We ran DFT-PBEsol on MgCd<sub>2</sub>ZnS<sub>4</sub> (magnesium cadmium zinc sulfide) (space group P-42m) and found that its lowest ω<sub>opt</sub>(Γ) (< 0 if imaginary) is 55.99 cm^-1, its mean high-frequency relative permittivity is 5.619 and its directionally averaged long-wavelength refractive index is 2.370.